formula; symmetry; system; method; remark; result
Pd2In; Pnma; (001) surface, 12.4 Å film; r2SCAN+rVV10; doubtful: it includes the strain energy of another functional's geometry; E_surf 1.6 J m⁻²
rhombohedral US2Cl2; R-3m; -; rVV10; doubtful; m_e* 5.28 m0
rhombohedral Pd2NiAu; R-3m; (11-20) face, t_film = 4.1 Å; r2SCAN meta-GGA; -; E_surf 1.6 J m⁻²
trigonal TaNbVN3; P3m1; -; HSE12s; -; density of states within about 0.4 eV of the Fermi energy 0.055 states/eV per atom
Ag6SnSO8; I41/amd; -; DFT (PBEsol); -; average volume per atom 14 Å3/atom
triclinic NaPSe3; P-1; (1 0 0) face, t_film = 17.6 Å; DFT (PBEsol); -; E_surf 0.1 J m⁻²
monoclinic In3Al3As4Sb2; P2; Zn_In (next to 2 As and 2 Sb), substituted fraction x = 1/6; r2SCAN meta-GGA; -; substitution energy E_sub 0.6 eV
rhombohedral In2S (indium(I) sulfide); R-3m; Cd_In (3-fold site), substituted fraction x = 1/16; optB88-vdW; -; density of states within about 0.4 eV of the Fermi energy 0.295 states/eV per atom
rhombohedral SrPdBi2O6; R3; Na_Sr, substituted fraction x = 1/4; DFT (PBEsol); -; "net spin magnetic moment per cell 1 Bohr magnetons; largest atomic spin magnetic moment 0.112 Bohr magnetons"
monoclinic Mg3Cd2HgS6; Cm; Au_Cd (site 2 of 2), substituted fraction x = 1/6; PET-OMat-S+D3(BJ) (machine-learned potential); -; substitution energy E_sub 2.1 eV
hexagonal Ti4ZnInN2; P-6m2; Zn_In^0, calculated in a cell of 32 atoms; r2SCAN meta-GGA; -; "mean radial shift ⟨Δr⟩ of the defect's first neighbours (negative if inward) -0.016 Å; maximum change in position of a host atom 0.042 Å"
tetragonal SrY3Zn4; P4/mmm; Ba_Sr, substituted fraction x = 1/4; r2SCAN meta-GGA; -; density of states within about 0.4 eV of the Fermi energy 0.718 states/eV per atom
Ni4Au3In2; C2/m; -; SOGGA; -; computed VBM–CBM gap 0.0 eV
rhombohedral Co4NiCu3; R-3m; V_Co^0 (next to 6 Co and 6 Cu), 32-atom supercell, elemental reference states; DFT (PBEsol); -; formation enthalpy 1.5 eV
trigonal Sc2HfIr2; P-3m1; B_i^0, 45-atom supercell, elemental reference states; DFT-LDA; doubtful: it includes the strain energy of another functional's geometry; formation enthalpy 1.0 eV
NiAgCu2Al6; Cm; (010) surface, 6.2 Å film; r2SCAN meta-GGA; -; "average distance from each atom to its closest neighbor 2.452 Å; slab thickness between the outermost nuclei 4.350 Å; minimum distance between any two atoms 2.346 Å"